Simulation summary

Formula  Space group  Case  Functional  Remark  Result
Cs2GeCl5I  I4mm, No. 107  -  optB88-vdW  -  hole conductivity effective mass (directional harmonic mean) 1.117 m_0
NaAgPtCl6  P312  -  DFT (PBEsol)  doubtful  hole conductivity effective mass (directional harmonic mean) 2.114 m_0
VIr2Zn  P4/mmm  at 8 GPa  PET-MAD-S 1.6 (machine-learned potential)  without LO-TO splitting  highest optical phonon frequency at Γ 318 cm⁻¹
niobium tetrafluoride  I4/mmm, No. 139  ε_[100] = +1%, uniaxial  vdW-DF2  -  density of electronic states g(E) within roughly 0.2 eV on either side of the Fermi level 0.554 states/eV per atom; strain energy per atom 0.717 meV atom⁻¹; σ_uniaxial (tensile > 0) 2.390 GPa